DFT-PBEsol predicts that tetragonal intermetallic FeIr6Cu in P4/mmm has a magnetic moment of 0.31 μB per atom.
DFT-PBEsol gives hexagonal intermetallic YCo2Mg3 in P6/mmm an atomic volume of 18.0 A^3/atom.
r²SCAN+rVV10 predicts that Ti5Cu4Pt in P4/mmm has a magnetic moment of 0.42 μB per atom.
DFT-PBEsol predicts that orthorhombic intermetallic CoCu3Al4 in Cmmm has a N(E) within ~0.2 eV of EF of 0.283 states/eV per atom.
EAM (force field) predicts that TaTiCo3Cu in R3m has an elastic constant C44 of 62.33 GPa, a ν_VRH of 0.325, a speed of sound (longitudinal, polycrystalline) of 5.148 km/s, a transverse wave speed cT in a polycrystalline solid of 2.620 km/s and an elastic-constant Debye temperature TD of 371.0 K.
optB88-vdW predicts that orthorhombic tin gallium chloride SnGaCl5 in Immm has a theoretical band gap Eg of 1.24 eV.
DFT-r2SCAN predicts that tetragonal H4Pb2CuO4Br2 in P4mm (in the H4Pb2CuO4Cl2 lattice) has a magnetic moment of 0.08 μB per atom.
DFT-r2SCAN predicts that triclinic CuFeBr2I2 in P1 has an atomic volume of 33.7 A^3/atom.
optPBE-vdW predicts that kesterite-type Cu2ZnGeTe4 (+0.5% [001] uniaxial strain) has an E(ε) − E(0) of 0.072 meV per atom and a uniaxial stress σ (positive in tension) of 0.191 GPa.
DFT (LDA) predicts that tetragonal yttrium scandium selenide YScSe in P4/nmm has a N(E) within ~0.2 eV of EF of 0.763 states/eV per atom.
BLYP predicts that tetragonal intermetallic Mg5Hf3 in I4/mmm (remark: doubtful: it includes the strain energy of another functional's geometry) has a formation enthalpy of 0.14 eV/atom.
r²SCAN+D3(BJ) gives trigonal Nb2CSe2 in P-3m1 a unit-cell edge length a of 3.318 angstrom, a lattice parameter c of 9.018 angstrom, a ρ_calc of 6.871 g/cc, an average distance from each atom to its closest neighbor of 2.391 angstrom and a minimum Nb–neighbor distance d_min of 2.239 angstrom.